First-principles data

1. gaseous Al(vinyl)2, name: divinylaluminium: ωB97M-V//ωB97X-D3(BJ) Al 3p contribution to the orbital from which the electron is removed in vertical ionisation 43 %, Al 3s contribution to the orbital from which the electron is removed in vertical ionisation 29 %, C 2p contribution to the orbital from which the electron is removed in vertical ionisation 12 %, H 1s contribution to the orbital from which the electron is removed in vertical ionisation 5 %, C 2s contribution to the orbital from which the electron is removed in vertical ionisation 5 %, proportion of the orbital vacated on vertical ionisation lying outside the occupied shells of the free atoms 7 %